| Crystal | Symmetry | Method | Result |
|---|---|---|---|
| MnLaCsTe₃ | Cmcm, #63 | r2SCAN+rVV10 | energy above the convex hull 11 meV/atom; cohesive energy per atom 4.04 eV/atom; theoretical density 5.06 g/cm³; E$_{form}$ (SOC) -1.374 eV/atom |
| BaCuCmO$_{2}$(BO$_{3}$) | P4bm | DFT (r2SCAN) | formation energy per atom -2.66 eV/atom |
| LiNdGe | P-62m | DFT (r2SCAN) | stiffness matrix element C$_{11}$ 98.3 GPa; stiffness matrix element C$_{12}$ 31.1 GPa; stiffness matrix element C$_{13}$ 36.1 GPa; stiffness matrix element C$_{33}$ 125 GPa; stiffness matrix element C$_{44}$ 54.5 GPa |
| C15 ScIr$_{2}$ | Fd$\bar{3}$m | DFT (r2SCAN) | principal component of the electric field gradient at the scandium site 0.00 ×10²¹ V/m² |
| CaNi$_{2}$Al$_{10}$ | Cmcm | DFT (r2SCAN) | intensity reflection coefficient at 450 nm 67 %; intensity reflection coefficient at 550 nm 69 %; intensity reflection coefficient at 633 nm 70 %; intensity reflection coefficient at 650 nm 70 % |
| SrPd(SeO$_{3}$)$_{2}$ | C2/c | hybrid DFT (HSE06) | calculated band gap 3.33 eV |
| C$_{8}$H$_{4}$ClN$_{2}$OTl | P2$_{1}$/c | r2SCAN+rVV10 | ratio of bulk to shear moduli (K/G) 2.27; longitudinal sound velocity 2.71 km/s; transverse sound velocity 1.43 km/s; average acoustic velocity 1.60 km/s; Θ$_{D}$ 206 K; minimum lattice thermal conductivity κ$_{min}$ 0.58 W/m·K |
| Sc$_{6}$MgSn | P4/mmm | DFT (r2SCAN) | imaginary dielectric function ε$_{2}$ (interband only) at 0.5 eV 67; imaginary dielectric function ε$_{2}$ (interband only) at 0.75 eV 47; imaginary dielectric function ε$_{2}$ (interband only) at 1 eV 33; imaginary dielectric function ε$_{2}$ (interband only) at 1.25 eV 25; imaginary dielectric function ε$_{2}$ (interband only) at 1.5 eV 20; imaginary dielectric function ε$_{2}$ (interband only) at 2 eV 12 |
| Fe2Ni9Ga | P4/mmm | DFT (r2SCAN) | imaginary dielectric function ε$_{2}$ (interband only) at 0.5 eV 92; imaginary dielectric function ε$_{2}$ (interband only) at 0.75 eV 48; imaginary dielectric function ε$_{2}$ (interband only) at 1 eV 37; imaginary dielectric function ε$_{2}$ (interband only) at 1.25 eV 40; imaginary dielectric function ε$_{2}$ (interband only) at 1.5 eV 41; imaginary dielectric function ε$_{2}$ (interband only) at 2 eV 29 |
| SrAgW$_{2}$O$_{8}$ | P$\bar{1}$ | hybrid DFT (HSE06) | maximum absolute site-projected moment within Ag spheres 0.49 μB |
| Zr2CrNiIr2Al2 | P-4m2 | DFT (r2SCAN) | spontaneous magnetization 0.19 T; degree of spin polarisation at the Fermi energy 68 % |
| InGa$_{2}$ | P6$_{3}$/mmc | DFT (r2SCAN) | imaginary dielectric function ε$_{2}$ (interband only) at 3 eV 4.7; imaginary dielectric function ε$_{2}$ (interband only) at 5 eV 1.1 |
| Sc$_{6}$PtCu$_{2}$ | Immm | DFT (r2SCAN) | magnetic moment 0.07 Bohr magnetons per atom |
| RbIrF$_{6}$ | P$\bar{1}$ | DFT (r2SCAN) | Ir-projected spin moment magnitude from a calculation with spin-orbit coupling 0.79 μB |
| ordered Sr$_{0.8}$Ca$_{0.2}$Se | I4/mmm | r2SCAN+rVV10 | stiffness matrix element C$_{11}$ 87.6 GPa; stiffness matrix element C$_{12}$ 40.1 GPa; stiffness matrix element C$_{13}$ 15.5 GPa; stiffness matrix element C$_{33}$ 113 GPa; stiffness matrix element C$_{44}$ 23.8 GPa; stiffness matrix element C$_{66}$ 48.5 GPa |
| CuMg$_{14}$ZnO$_{16}$ | Pmmm | r2SCAN+U | largest sphere-integrated spin magnetisation 0.67 μB |